At the DFT (PBEsol) level, Na2ThAs2 (P-3m1) (remark: doubtful) shows an orientationally averaged effective hole mass (harmonic average) of 0.935 m_e.